DFT results

At the DFT-r2SCAN level, Nb on Al's site paired with one Al vacancy in NbAl3 [I4/mmm, #139] (D0₂₂ phase) (remark: this method missed its lab check on diffusion in compounds; uses lower magnetic states in which it wasn't relaxed) shows an E_m in the basal plane of 1.48 eV, an E_a for diffusion in the a–b plane, formation energy included, stoichiometric material at 300 °C of 5.04 eV, a migration energy in the basal plane, referenced to the lowest-energy metastable state on the migration path of 0.70 eV, a migration energy along the c axis of 1.72 eV and an E_a of diffusion along [001], formation energy included, stoichiometric material at 300 °C of 5.27 eV.
According to DFT-HSE06, Zn migration by the interstitial mechanism in hexagonal La2O3 [P-3m1] (path: the lowest for long-range travel within one plane, charge 0) (remark: not checked against measurements) has a migration energy ΔE_m of 0.82 eV, a migration volume (positive if pressure raises the barrier) of 22.7 Å^3, a ∂E_m/∂ε_biax in the (001) plane, tensile strain positive of 127 meV/%, a minimum strain derivative of the migration barrier over orientations, uniaxial stress along [100] (tensile strain positive) of -21 meV/% and a max. dE_m/dε over orientations (uniaxial stress ∥ [100], tensile ε > 0) of 106 meV/%.
At the RPBE level, diffusion of the Ni vacancy in bulk CsCl-type NiAl (remark: not checked against measurements) shows an activation barrier for migration of 2.38 eV.
According to HSE06 on r²SCAN geometries, Co hopping between interstitial positions in MoN [Pnma, #62] (b < c < a) (remark: not checked against measurements; the perfect host can distort, which makes this less sure; a hybrid on so coarse a k-mesh is unreliable in a metal) has an activation energy for migration in the [010] direction of 3.04 eV.